Crystal  Method  Remark  Result
film of P2/c NiWO₄(120) on F4̄3m BN(110)  r2SCAN+rVV10  -  separation work 1.13 J m⁻²; minimum atom–atom distance between film and substrate 1.49 Å; interface dipole -0.563 eV
film of P4/nmm SnO(001) on R3̄m NiBr₂(0001)  r2SCAN+rVV10  -  separation work 0.212 J m⁻²; minimum atom–atom distance between film and substrate 3.85 Å; interface dipole -0.874 eV
film of Pm3̄m MgAg(100) on C2/m Hf₂Te(001)  r2SCAN+rVV10  -  separation work 1.28 J m⁻²; minimum atom–atom distance between film and substrate 2.75 Å; contact potential difference Φ(MgAg) − Φ(Hf₂Te) 0.793 eV
film of P3̄m1 Tm₂O₂S(0001) on Fm3̄m Ar(111)  r2SCAN+rVV10  -  separation work 0.173 J m⁻²; minimum atom–atom distance between film and substrate 3.75 Å; interface dipole 0.169 eV
film of F4̄3m ZnTe(110) on P2₁/m ZrSe₃(001)  r2SCAN+rVV10  -  separation work 0.200 J m⁻²; minimum atom–atom distance between film and substrate 3.66 Å; interface dipole 0.0400 eV
film of Fm3̄m ScAs(100) on I4/mcm Zr₂Ni(101), fit 3  r2SCAN+rVV10  -  separation work 2.07 J m⁻²; minimum atom–atom distance between film and substrate 2.36 Å; contact potential difference Φ(ScAs) − Φ(Zr₂Ni) 0.707 eV
film of P6/mmm TiB₂(101̄1) on P6̄m2 NbN(101̄0)  r2SCAN+rVV10  -  separation work 3.05 J m⁻²; minimum atom–atom distance between film and substrate 1.53 Å; contact potential difference Φ(TiB₂) − Φ(NbN) -0.988 eV
Pm-3m SrTiO3(110) on Fdd2 Au2O3(010)  r2SCAN+rVV10  -  separation work 2.17 J m⁻²; minimum atom–atom distance between film and substrate 1.99 Å; interface dipole -0.680 eV
film of Fm3̄m Xe(100) on Pmc2₁ ScAlN₂(010) [wurtzite (10-10)], fit 2  r2SCAN+rVV10  -  separation work 0.222 J m⁻²; minimum atom–atom distance between film and substrate 3.26 Å; interface dipole -0.705 eV
film of Fm3̄m Ag(100) on Pnma PrScO₃(101), fit 3  r2SCAN+rVV10  this method failed a lab check: work of separation  separation work 1.12 J m⁻²
film of Fm3̄m ScS(100) on Pbcn FeAl₃Si₂(001)  r2SCAN+rVV10  -  separation work 1.37 J m⁻²; minimum atom–atom distance between film and substrate 2.79 Å; contact potential difference Φ(ScS) − Φ(FeAl₃Si₂) -2.02 eV
P-4m2 AlGaAs2(100) [zincblende (110)] on P42/mnm GeO2(110)  r2SCAN+rVV10  -  separation work 0.955 J m⁻²; minimum atom–atom distance between film and substrate 1.81 Å; interface dipole -1.30 eV